Simulation summary

According to DFT-r2SCAN, Co2Ni3Pr (Pmma) has a D_calc of 8.48 g/cm^3, an E_hull (compound itself excluded from the hull) of 80 meV atom⁻¹ and a density of states at the Fermi level of 0.63 per eV per atom. At the DFT-r2SCAN level, Co2MnP (Fm-3m) shows a D_calc of 7.77 g/cm^3, an E_hull (compound itself excluded from the hull) of 149 meV atom⁻¹, an E_coh per atom of 4.35 eV per atom and a density of states at the Fermi level of 0.23 per eV per atom. At the DFT-r2SCAN level, AuNV3 (Pm-3m) shows a D_calc of 9.48 g/cm^3, an E_hull (compound itself excluded from the hull) of -13 meV atom⁻¹, an E_coh per atom of 5.17 eV per atom and a density of states at the Fermi level of 0.72 per eV per atom. At the r2SCAN+D4 level, anorpiment (As2S3) shows a D_calc of 3.27 g/cm^3 and an E_hull (compound itself excluded from the hull) of -23 meV atom⁻¹. Experiment gives As2S3 (orpiment, P21/c) a density of 3.48 g/cm³ (specific gravity). At the r2SCAN+rVV10 level, Cl6CsK2La (Fm-3m) shows a D_calc of 2.20 g/cm^3, an E_hull (compound itself excluded from the hull) of 248 meV atom⁻¹ and an E_coh per atom of 3.79 eV per atom. At the DFT-r2SCAN level, KCo4O8 (I4/m) shows a D_calc of 5.31 g/cm^3, an E_hull (compound itself excluded from the hull) of -46 meV atom⁻¹, an E_coh per atom of 4.63 eV per atom and a density of states at the Fermi level of 0.17 per eV per atom. At the r2SCAN+D4 level, Bi2BrClO2 (P4mm) shows a D_calc of 7.85 g/cm^3 and an E_hull (compound itself excluded from the hull) of 2 meV atom⁻¹. At the DFT-r2SCAN level, PtSbTe (P2_13) shows a D_calc of 10.25 g/cm^3, an E_hull (compound itself excluded from the hull) of 50 meV atom⁻¹, an E_coh per atom of 3.92 eV per atom and a density of states at the Fermi level of 0.41 per eV per atom.